Q: What does r2SCAN+D3 give for the (310) surface of AsTeSe4 in C2/m (remark: perhaps lowered by a distortion)?
A: The surface energy σ is 0.25 J m-2.

Q: What does r²SCAN give for the (131) surface plane of Pd₄Te in Fdd2, no. 43?
A: The surface energy σ is 1.06 J m-2.

Task: estimate the r²SCAN result for the (211) surface of ScAsS in Pnma.
Answer: surface energy σ 0.64 J m-2

Task: estimate the r²SCAN result for the (01-12) surface plane of Ni₄BiO₈ in R-3m, no. 166.
Answer: surface energy σ 0.64 J m-2

Task: estimate the r2SCAN+rVV10 result for the (201) surface plane of FeZrSi in Pnma, no. 62.
Answer: surface energy σ 2.78 J m-2

Q: What does r²SCAN give for the (11-20) surface plane of Hg₃La₂O₆ in R-3c, no. 167?
A: The surface energy σ is 0.47 J m-2.

Q: What does r²SCAN give for the (110) surface plane of FeSi₂ in P4/mmm, no. 123?
A: The surface energy σ is 1.77 J m-2.

Q: What does r²SCAN give for the (110) surface plane of PtPbS in P2₁3, no. 198?
A: The surface energy σ is 0.71 J m-2.

Q: What does r2SCAN+rVV10 give for the (120) surface plane of Bi₄TlNa in Cmcm, no. 63?
A: The surface energy σ is 0.37 J m-2.

Task: estimate the r²SCAN result for the (-111) surface of Ga27As25N2 in P1.
Answer: surface energy σ 0.68 J m-2

Q: What does r2SCAN+rVV10 give for the (001) surface plane of Bi₈Ge₇MoTe₂₀ in Cm, no. 8?
A: The surface energy σ is 0.16 J m-2.

Q: What does r²SCAN give for the (111) surface plane of Sn₁₆InBe₁₅P₃₂ in P-4, no. 81?
A: The surface energy σ is 0.88 J m-2.

Task: estimate the r²SCAN result for the (213) surface plane of IrCo in I4₁/amd, no. 141.
Answer: surface energy σ 2.37 J m-2

Q: What does r²SCAN give for the (021) surface of Hf2CuGe4 in Cmcm?
A: The surface energy σ is 1.52 J m-2.

Q: What does r2SCAN+rVV10 give for the (211) surface plane of antiperovskite InLa₃N?
A: The surface energy σ is 1.19 J m-2.

Task: estimate the r²SCAN result for the (11-22) surface plane of Sc₂Y₃Ge₃ in P6₃/mcm, no. 193.
Answer: surface energy σ 1.27 J m-2

Task: estimate the r2SCAN+rVV10 result for the (100) surface plane of Sc₂SiTe in I4₁/amd, no. 141.
Answer: surface energy σ 0.71 J m-2

Q: What does r²SCAN give for the (10-1) surface plane of ordered ZnSiSb₀.₅P₁.₅ in C2, no. 5?
A: The surface energy σ is 0.83 J m-2.

Task: estimate the r²SCAN result for the (10-13) surface plane of hexagonal InSc₃ in P6₃/mmc, no. 194.
Answer: surface energy σ 1.34 J m-2

Q: What does r²SCAN give for the (001) surface plane of Zr₈Mg in I4/mmm, no. 139?
A: The surface energy σ is 1.50 J m-2.

Q: What does r²SCAN give for the (10-11) surface of Sm2RhGe3 in P63/mmc?
A: The surface energy σ is 1.06 J m-2.

Q: What does r2SCAN+rVV10 give for the (100) surface plane of alpha-Zn₂BaAs₂ in Pnma, no. 62?
A: The surface energy σ is 0.92 J m-2.

Task: estimate the r²SCAN result for the (001) surface of Fe7Co4Ga in P-1.
Answer: surface energy σ 2.29 J m-2

Q: What does r²SCAN give for the (110) surface of Cu3AsSe4 in I-42m?
A: The surface energy σ is 0.31 J m-2.